Computed values

## the gas-phase dissociation Mo(OAc)2⁺ → Mo(OAc) + OAc⁺ (rearranged)
ωB97M-V//ωB97X-D3(BJ) results
remark: not checked against measurements
fragmentation energy at 0 K: 5.86 eV

## splitting of gaseous RuBr⁻ into a neutral ruthenium atom and a singly charged bromine anion
ωB97M-V//ωB97X-D3(BJ) results
remark: not checked against measurements; includes a large, rough spin-orbit shift; an atom's spin-orbit lowering may be too small
fragmentation energy at 0 K: 1.43 eV